Crystal, Symmetry, System, lab value, Functional, Remark, Result
AlB₃N₄, Imm2, -, -, PBE+D3(BJ), -, formation energy -0.85 eV/atom
RuCoInAl, P4mm, -, -, MACE-MPA-0 (machine-learned potential), -, shear modulus (Hill average) 71.55 GPa; Young's modulus (Hill average) 184.0 GPa; elastic constant C11 216.5 GPa; elastic constant C12 95.59 GPa; elastic constant C13 115.5 GPa; elastic constant C33 201.5 GPa
Pb2Bi2Te5, R3m, -, Pb2Bi2Te5 (P-3m1): formation enthalpy -225 kJ/mol, rev-vdW-DF2, -, formation energy -0.25 eV/atom
HfSnS₂Se₂, -, "two-dimensional structure, biaxial in-plane strain ε = +6%", -, DFT-HSE06, -, ionization energy 6.81 eV
PdNi₃Si₄, R3, -, -, DFT (LDA), doubtful: it includes the strain energy of another functional's geometry, formation energy -0.41 eV/atom
w-BN, P63mc, -2.4% uniaxial strain along [1-100], "unstrained BN (cubic): static permittivity 7.1 (polycrystal, 298 K, hot-pressed compact of crystallites, infrared reflectivity oscillator analysis)", DFT-PBE, -, static dielectric constant 6.8
Zr₃Mo₄CrN₈, P3m1, uniaxially strained by -1.6% along [0001], -, DFT-PBEsol, doubtful, lattice constant a 2.925 Å; lattice constant c 22.29 Å; density 8.263 g/cm³; mean distance to the nearest neighbour 2.165 Å; shortest distance from Mo to its first shell of neighbours 2.156 Å; longest distance from Mo to its first shell of neighbours 2.184 Å
AgGaSeTe, P3m1, -2.4% axial strain along [0001] at fixed cross-section, -, DFT-PBEsol, doubtful, energy relative to the unstrained cell 4.574 meV/atom